Simulation summary

We ran evGW0@PBEsol on Li$_2$ClI in I-42d, No. 122 (+3% (001) biaxial strain, out-of-plane dimension fixed) and found that its calculated bandgap is 6.69 eV.

We ran rMS-RPBEl on MgCa$_2$F$_6$ in P-31m, No. 162 and found that its electron effective mass is 0.57 mₑ.

We ran r2SCAN on FePtF$_6$ in R-3, No. 148 and found that its lowest zone-center optical phonon frequency (negative if imaginary) is -385.9 cm^-1.

We ran PET-MAD-S 1.6 (machine-learned potential) on L12 Cu$_3$Ag and found that its longitudinal acoustic velocity (polycrystalline average) is 4.366 km s⁻¹, its transverse sound velocity v$_t$ of the polycrystalline aggregate is 2.173 km s⁻¹ and its Debye temperature derived from elastic moduli is 308.9 K.